Simulation summary

We ran DFT (PBEsol) on Ta5W (Cmmm) (remark: without LO-TO splitting) and found that its highest-frequency Γ mode without LO–TO splitting is 181 cm⁻¹.
When PbNa2GeCl6 (R3) is calculated with GW (G₀W₀@HSE06), the calculated VBM–CBM gap is 6.0 eV.